First-principles data

an isolated pair of neutral Se and Pd atoms, lowest electronic state found, head-on collision, by centre-of-mass energy; scalar-relativistic r2SCAN (remark: not checked against measurements); distance of closest approach (at 1000 eV) 0.640 Å; distance of closest approach (at 3000 eV) 0.4611 Å
pair of neutral Nb and Hg atoms in vacuum, lowest state found, head-on (180° c.m. scattering), c.m. energies; scalar-relativistic ωB97M-V (remark: not checked against measurements); distance of closest approach (at 1 eV) 2.297 Å; distance of closest approach (at 3 eV) 2.093 Å; distance of closest approach (at 10 eV) 1.813 Å; distance of closest approach (at 30 eV) 1.531 Å; distance of closest approach (at 100 eV) 1.228 Å; distance of closest approach (at 300 eV) 0.978 Å
pair of neutral F and Mn atoms in vacuum, lowest state found, head-on (180° c.m. scattering), c.m. energies; scalar-relativistic CCSD(T) (remark: not checked against measurements); distance of closest approach (at 1 eV) 1.351 Å; distance of closest approach (at 3 eV) 1.297 Å; distance of closest approach (at 10 eV) 1.179 Å; distance of closest approach (at 30 eV) 1.000 Å; distance of closest approach (at 100 eV) 0.755 Å; distance of closest approach (at 300 eV) 0.564 Å
pair of neutral Cr and Ta atoms in vacuum, lowest state found, head-on (180° c.m. scattering), c.m. energies; scalar-relativistic PBE0 (remark: not checked against measurements); distance of closest approach (at 300 eV) 0.833 Å; distance of closest approach (at 1000 eV) 0.626 Å; distance of closest approach (at 3000 eV) 0.4519 Å
pair of neutral Zr and Cd atoms in vacuum, lowest state found, head-on (180° c.m. scattering), c.m. energies; scalar-relativistic CCSD(T) (remark: not checked against measurements); distance of closest approach (at 1 eV) 2.392 Å; distance of closest approach (at 3 eV) 2.129 Å; distance of closest approach (at 10 eV) 1.803 Å; distance of closest approach (at 30 eV) 1.497 Å; distance of closest approach (at 100 eV) 1.181 Å; distance of closest approach (at 300 eV) 0.929 Å
pair of neutral Tc and Pd atoms in vacuum, lowest state found, head-on (180° c.m. scattering), c.m. energies; scalar-relativistic LDA (remark: not checked against measurements); distance of closest approach (at 1 eV) 1.767 Å; distance of closest approach (at 3 eV) 1.700 Å; distance of closest approach (at 10 eV) 1.553 Å; distance of closest approach (at 30 eV) 1.362 Å; distance of closest approach (at 100 eV) 1.129 Å; distance of closest approach (at 300 eV) 0.912 Å
pair of neutral Ti and Xe atoms in vacuum, lowest state found, head-on (180° c.m. scattering), c.m. energies; scalar-relativistic PBE0 (remark: not checked against measurements); distance of closest approach (at 1000 eV) 0.615 Å; distance of closest approach (at 3000 eV) 0.4302 Å
an isolated pair of neutral Ga and In atoms, lowest electronic state found, head-on collision, by centre-of-mass energy; scalar-relativistic Hartree-Fock (remark: not checked against measurements); distance of closest approach (at 1 eV) 2.155 Å; distance of closest approach (at 3 eV) 1.950 Å; distance of closest approach (at 10 eV) 1.669 Å; distance of closest approach (at 30 eV) 1.397 Å; distance of closest approach (at 100 eV) 1.121 Å; distance of closest approach (at 300 eV) 0.886 Å